PET-OMAD-S (machine-learned potential) gives rhombohedral C6HfSi5 (No. 146) a min. optical phonon freq. at Γ (imag. as negative) of 132.1 cm-1. rigid-ion Morse (force field) predicts that monoclinic GeO6Zr2 (No. 5) (remark: doubtful: it relaxed to a cell whose proportions differ from the given one's by over 8%) has a min. optical phonon freq. at Γ (imag. as negative) of 152.1 cm-1. MACE-MPA-0 (machine-learned potential) gives In2S3 (R-3c) a min. optical phonon freq. at Γ (imag. as negative) of 57.43 cm-1. MACE-MPA-0+D3(BJ) (machine-learned potential) gives monoclinic GeO4Zr (No. 14) a min. optical phonon freq. at Γ (imag. as negative) of 65.25 cm-1.